Calculated properties

tetragonal Mn6CoNi3 [P4mm, #99]; DFT (PBEsol) (remark: doubtful); formation energy 0.01 eV atom⁻¹
orthorhombic Cs3RbOI2 [Immm, #71], biaxially strained by +2% in the (001) plane; HSE06 hybrid DFT; lattice constant a 5.851 Å; b 6.024 Å; cell parameter along the c axis 18.95 Å; ρ 3.749 g cm⁻³; nearest-neighbor distance averaged over all atoms 3.150 Å; minimum first-shell distance around Rb 2.925 Å
rhombohedral LaAlO3 [R-3c, #167], biaxially strained by +2% in the (10-10) plane; MGGAC; computed direct band gap 4.533 eV [observed: unstrained LaAlO3 (perovskite, R-3c): band gap 5.6 eV]
orthorhombic CuC2N3 [Cmcm, #63]; r2SCAN+D3(BJ); atomic volume 12.7 Å³ per atom